DFT results

According to r2SCAN, tetragonal Sr₂Ag₄Ga₃Sn in P4̄m2 has an electrons per atom (filled shells, Ag 4d) of 9.8, a band centre from the Fermi level (filled shells, Ag 4d) of -5.26 eV, an electrons per atom (filled shells, Ga 4s) of 1.5, a band centre from the Fermi level (filled shells, Ga 4s) of -6.19 eV, an electrons per atom (filled shells, Ga 4p) of 2.6 and a band centre from the Fermi level (filled shells, Ga 4p) of -2.33 eV.
According to r2SCAN, tetragonal ScNbNi₄Al₂ in P4/mmm has an electrons per atom (filled shells, Al 3p) of 2.6 and a band centre from the Fermi level (filled shells, Al 3p) of -3.38 eV.
According to r2SCAN, χ-phase Sc₅Re₂₄ has an electrons per atom (filled shells, Sc 3d) of 1.9, a band centre from the Fermi level (filled shells, Sc 3d) of -2.33 eV, an electrons per atom (filled shells, Re 5d) of 5.9 and a band centre from the Fermi level (filled shells, Re 5d) of -3.18 eV.
At the r2SCAN level, monoclinic La₃Pt₃Ga₈ in C2/m shows an electrons per atom (filled shells, La 5d) of 2.2, a band centre from the Fermi level (filled shells, La 5d) of -2.99 eV, an electrons per atom (filled shells, La 4f) of 0.2, a band centre from the Fermi level (filled shells, La 4f) of -1.92 eV, an electrons per atom (filled shells, Pt 5d) of 8.9 and a band centre from the Fermi level (filled shells, Pt 5d) of -3.67 eV.
At the r2SCAN level, Ca2RhIr3 in R-3m shows an electrons per atom (filled shells, Rh 4d) of 8.5, a band centre from the Fermi level (filled shells, Rh 4d) of -2.25 eV, an electrons per atom (filled shells, Ir 5d) of 8.1 and a band centre from the Fermi level (filled shells, Ir 5d) of -2.73 eV.
At the r2SCAN level, LaMgIr4 in F-43m shows an electrons per atom (filled shells, La 5d) of 2.5, a band centre from the Fermi level (filled shells, La 5d) of -3.06 eV, an electrons per atom (filled shells, La 4f) of 0.2, a band centre from the Fermi level (filled shells, La 4f) of -1.95 eV, an electrons per atom (filled shells, Ir 5d) of 8.0 and a band centre from the Fermi level (filled shells, Ir 5d) of -2.80 eV.
According to r2SCAN, monoclinic Cu₃Se₂Cl in Cc has an electrons per atom (filled shells, Cu 3d) of 9.6, a band centre from the Fermi level (filled shells, Cu 3d) of -2.21 eV, an electrons per atom (filled shells, Se 4p) of 4.8, a band centre from the Fermi level (filled shells, Se 4p) of -3.22 eV, an electrons per atom (filled shells, Cl 3p) of 5.6 and a band centre from the Fermi level (filled shells, Cl 3p) of -4.83 eV.
According to r2SCAN, hexagonal Zr₆TiBi₂ in P6̄2m has an electrons per atom (filled shells, Bi 6p) of 3.7 and a band centre from the Fermi level (filled shells, Bi 6p) of -3.58 eV.